According to hybrid DFT (HSE06), a neutral Ga monovacancy (V_Ga) in Ga2 Mg1 Zn6 (space group Immm) (periodic cell with 27 atoms) has a density of electronic states g(E) within roughly 0.4 eV on either side of the Fermi level of 0.262 states/eV per atom. At the hybrid DFT (HSE06) level, neutral antisite Pt on the Hf sublattice (Pt_Hf) in Al3 Hf3 Ni1 Pt2 (space group P31m) (periodic cell with 27 atoms) shows a density of electronic states g(E) within roughly 0.4 eV on either side of the Fermi level of 0.347 states/eV per atom.